Computed values

## Nb3In in Pm-3n, Ta substituting for In, 1 in 8
HSE06 results
substitution energy: -0.79 eV

## NiAs-type TiSe in P63/mmc, Cr substituting for Ti, 1 in 18
optB86b-vdW results
remark: doubtful: the result may owe much to the strain of another method's geometry
density of states within about 0.4 eV of the Fermi level: 0.921 states/eV per atom
spin polarisation near the Fermi level: -0.27 %
net spin moment of the cell: 0.378 μB
largest spin moment on one atom: 3.427 μB

## rhombohedral Sn$_{2}$Si$_{7}$C in R3m, rhombohedral
r²SCAN results
volume: 20.6 Å³ per atom

## wurtz-kesterite Cu$_{2}$ZnSiS$_{4}$, Te dopant on a S site (site 2 of 4), 1 of 16 replaced
HSE06 results
lattice constant a: 6.193 Å
lattice constant b: 6.466 Å
lattice constant c: 9.760 Å
mean distance from the doped site to its 4 nearest neighbours: 2.541 Å
change in volume per atom: 2.603 %

## MnAl in Pm-3m, Mg substituting for Mn, 1 in 16
HSE06 results
density of states within about 0.4 eV of the Fermi level: 0.312 states/eV per atom
spin polarisation near the Fermi level: -50.88 %
largest spin moment on one atom: 4.038 μB

## tetragonal ScAg$_{8}$ in I4/mmm, tetragonal, (110) surface plane, 6.1 Å thick
r²SCAN results
mean distance to the nearest neighbour: 2.893 Å
distance between the film's outermost nuclei: 4.104 Å
shortest distance between two atoms: 2.882 Å

## ScRuGa in P-62m, neutral Ga vacancy (next to 6 Ru and 3 Sc), 27-atom cell
HISS results
density of states within about 0.4 eV of the Fermi level: 0.398 states/eV per atom

## monoclinic Mo$_{4}$Cr$_{2}$S$_{4}$AsSe$_{7}$ in Pm, monoclinic, closely spaced impurity pair
GAM results
remark: doubtful: the moment doesn't fit the electron count, so bands are partly filled on this k-mesh
calculated gap between filled and empty levels: 0.000 eV